Simulation summary

trigonal Ga<sub>3</sub>Sc<sub>2</sub>AlPN<sub>5</sub> [P3], +4.5% (11-20) biaxial strain by MACE-MPA-0+D3(BJ) (machine-learned potential) → strain energy per atom 30.68 meV atom⁻¹, mean in-plane stress σ<sub>∥</sub> (positive = tensile) 8.130 GPa
monoclinic MnFeCo<sub>2</sub>Ni<sub>4</sub> [C2/m], uniaxial strain ∥ [001]: -3.6%, transverse dimensions constant by PET-OMat-S (machine-learned potential) → strain energy per atom 16.48 meV atom⁻¹, uniaxial stress (+ tensile, − compressive) -13.64 GPa
Ta2MoReS8 [Cm], +2.4% biaxial strain in the (100) plane by r²SCAN+D3(BJ) → strain energy per atom 17.04 meV atom⁻¹, mean in-plane stress σ<sub>∥</sub> (positive = tensile) 6.176 GPa
wurtzite MgO [P6<sub>3</sub>mc], -0.8% uniaxial deformation along [11-20] by LDA → strain energy per atom 0.284 meV atom⁻¹, uniaxial stress (+ tensile, − compressive) -0.971 GPa
tetragonal TiNbCu<sub>3</sub> [I4mm], strained +2.25% in shear between [110] and [001] by PET-OMat-S (machine-learned potential) → strain energy per atom 1.660 meV atom⁻¹, shearing stress (τ) 1.666 GPa
TaTi3Si3Ge [Pmm2], +2.4% biaxial strain in the (001) plane, other dimensions held by PBEsol (remark: doubtful) → strain energy per atom 14.57 meV atom⁻¹
orthorhombic NiGe, -1.6% (100) biaxial strain by PBEsol (remark: doubtful) → strain energy per atom 4.666 meV atom⁻¹
tetragonal Hf<sub>8</sub>N<sub>5</sub> [P-4m2], uniaxial strain ∥ [001]: +3.6%, transverse dimensions constant by PBEsol (remark: doubtful) → strain energy per atom 18.57 meV atom⁻¹
trigonal VZrTiN<sub>3</sub> [P3m1], strained +1.5% in shear between [11-20] and [0001] by MACE-MPA-0 (machine-learned potential) → strain energy per atom 0.962 meV atom⁻¹, shearing stress (τ) 2.035 GPa
CdZnSnO4 [Imma], +1.6% biaxial strain in the (010) plane, other dimensions held by PET-MAD-S 1.6 (machine-learned potential) → strain energy per atom 6.038 meV atom⁻¹, mean in-plane stress σ<sub>∥</sub> (positive = tensile) 4.527 GPa
monoclinic Al<sub>4</sub>S<sub>3</sub>Se<sub>3</sub> [P2/m], -1.5% uniaxial deformation along [100] by PBE+D3(BJ) → strain energy per atom 1.917 meV atom⁻¹, uniaxial stress (+ tensile, − compressive) -2.058 GPa
monoclinic GeSi<sub>5</sub>N<sub>8</sub> [Pm], -2.4% (010) biaxial strain by GFN1-xTB (tight binding) → strain energy per atom 16.35 meV atom⁻¹, mean in-plane stress σ<sub>∥</sub> (positive = tensile) -9.613 GPa